First-principles data

| formula | system | functional | remark | result |
|---|---|---|---|---|
| NHN/ε-TaN(10-11) (N-terminated surface) | - | optB88-vdW//rev-vdW-DF2 | the same calculation in rev-vdW-DF2 missed its lab check | formation energy (against NH3(g) and H2(g)) -0.82 eV |
| monoclinic HfO2(010) between TiN(001) electrodes | La on Hf's site (2.8 Å into the monoclinic HfO2(010) from the electrode's outer plane; nearest its centre are La at 0.0 Å, O at 2.2 Å and O at 2.4 Å) in a stack | PBEsol on r2SCAN geometries | atoms' shifts narrowly missed their lab check; one small model of the interface; the stack has a lower, rebuilt form | initial-state O 1s binding-energy shift caused by the defect (one atom 2.2 Å from the defect's centre) -0.55 eV; initial-state O 1s binding-energy shift caused by the defect (mean over 2 atoms 2.4 Å from the defect's centre, the 3rd highest in value of 3 sorts there) -0.33 eV; initial-state O 1s binding-energy shift caused by the defect (one atom 2.4 Å from the defect's centre, the 2nd highest in value of 3 sorts there) -0.08 eV; initial-state O 1s binding-energy shift caused by the defect (one atom 2.4 Å from the defect's centre, the highest in value of 3 sorts there) 0.00 eV; initial-state O 1s binding-energy shift caused by the defect (one atom 2.5 Å from the defect's centre) -0.32 eV; initial-state O 1s binding-energy shift caused by the defect (one atom 2.8 Å from the defect's centre) 0.02 eV |